Formula, Symmetry, Case, Functional, Remark, Result
AgBi3Sn2, Cc, -, HSE, -, formation enthalpy 0.1 eV per atom
BaCa2OP2Sr, I4mm, [001] axis strained uniaxially by +0.5%, DFT-LDA, -, mean atomic volume 23 Å3/atom
Ca2CuNPt, P4/mmm, -, GGA-PBEsol, -, "product of resistivity and electron mean free path in the ab plane 93.24 10⁻¹⁶ Ω m²; ρ × λ parallel to the c axis 40.95 10⁻¹⁶ Ω m²; VRH Poisson's ratio 0.268; speed of sound (longitudinal, polycrystalline) 4.762 km s⁻¹; polycrystalline transverse sound velocity 2.682 km s⁻¹; Debye temperature from elastic constants 344.1 K"
AgHgO4P, Pc, -, r²SCAN, -, me* 0.52 m_0
KSe2Sm, R-3m, under an applied pressure of 1.5 GPa, r²SCAN, -, total magnetic moment per atom 1.2 Bohr magnetons per atom
O5PSb, P4/nmm, -, GGA-PBEsol, -, average ε∞ 3.702; zero-frequency electronic refractive index (directional average) 1.924; refractive index difference ne − no -0.023
SnGeO4, I-4m2, +2% biaxial strain in the (001) plane, GGA-PBEsol, -, calculated band-gap energy 1.2 eV
CaAlF6, Fm-3m, "+1.5% uniaxial strain along [111], other dimensions held", HSE, -, wavenumber of the lowest-lying optical phonon at the Brillouin zone centre (negative if imaginary) 59.69 cm⁻¹
Bi4O4Se3, Amm2, "(010) biaxial strain, ε∥ = -3.6%, ε⊥ = 0", HSE, -, wavenumber of the lowest-lying optical phonon at the Brillouin zone centre (negative if imaginary) 39.88 cm⁻¹
AsTi2, P4/nmm, -, optB86b-vdW, -, formation enthalpy -0.9 eV per atom
TiAuZn, P63/mmc, -, HSE, -, DOS near EF (about ±0.2 eV) 0.465 states/eV per atom
Rb2InBiI6, R3, -, TASK, -, hole effective mass (harmonic mean over directions) 0.146 m_0
ordered ZnTe0.25Se0.75, Pm-3m, -, GGA-PBEsol, without LO-TO splitting, ω_max(Γ) 199 cm⁻¹
ordered Ta0.5Nb0.5, P2_1/m, -, HSEsol, -, wavenumber of the lowest-lying optical phonon at the Brillouin zone centre (negative if imaginary) 79.74 cm⁻¹
AlCSc3, P6_3/mmc, -, GGA-PBEsol, -, mean atomic volume 18 Å3/atom
AlPSZn, R3m, -, PET-OMAD-S (machine-learned potential), -, mean atomic volume 20 Å3/atom